Calculated properties

[r2SCAN] KCl9 (Cmmm, no. 65): formation enthalpy = -0.46 eV/atom
[HSE06] chalcopyrite zinc germanium arsenide: net spin moment = 0.00 Bohr magnetons per atom
[optB86b-vdW] rhombohedral yttrium oxychloride: crystal density = 4.07 g/cm^3, energy above the convex hull of competing phases = -108 meV atom⁻¹
[r2SCAN] ScMoB4 (P6/mmm, no. 191): crystal density = 5.54 g/cm^3, energy above the convex hull of competing phases = 74 meV atom⁻¹, cohesion energy = 6.44 eV/atom, electronic DOS g(E_F) = 0.31 per eV per atom
[r2SCAN] ZrTaN2 (Pnma, no. 62): theoretical band gap = 0.00 eV
[PBE] SFMO (I4/m, no. 87): crystal density = 5.59 g/cm^3, energy above the convex hull of competing phases = 54 meV atom⁻¹, cohesion energy = 5.61 eV/atom, electronic DOS g(E_F) = 0.19 per eV per atom [lab value: density 5714 kg/m³ (tetragonal double perovskite)]
[vdW-DF3-opt2] OsTeS (P213): crystal density = 10.46 g/cm^3, energy above the convex hull of competing phases = 75 meV atom⁻¹
[r2SCAN0] LiMgPO4 (Pnma): theoretical minimum direct band gap = 8.98 eV, crystal density = 3.06 g/cm^3, energy above the convex hull of competing phases = -17 meV atom⁻¹
[r2SCAN+U] Rb3Co2O5 (P1) (remark: the magnetic order is undecided): net spin moment = 0.10 Bohr magnetons per atom
[r2SCAN+U] RbCr2F6 (C2/m): mean atomic volume = 15.5 Å³ per atom
[r2SCAN+rVV10] indium selenide bromide (R3m, no. 160): mean atomic volume = 28.4 Å³ per atom
[PBE0] FeCrF6 (R-3): theoretical band gap = 4.70 eV